First-principles data

| crystal | space group | system | functional | remark | result | experimental value |
|---|---|---|---|---|---|---|
| Cs₄Pd₂Te₃Se | Pm | - | DFT-PBEsol | - | bulk modulus 24 GPa | - |
| 2H-WSe₂ | - | Ni on the W site, 1 out of 18 | DSH | doubtful | calculated widest gap near the Fermi level 0.599 eV | undoped WSe2 (P63/mmc): band gap = 1.2 eV (indirect) |
| Sc₂VIr₅B₂ | P4/mbm | Al on the B site, 1 out of 8 | DFT (r2SCAN) | doubtful | net spin moment of the cell 3.039 μB | - |
| CuSe2 | P63/mmc | - | r2SCAN+rVV10 | - | formation energy -0.11 eV per atom | CuSe2 (phase not stated): formation enthalpy = -10.3 kcal/mol (298 K) |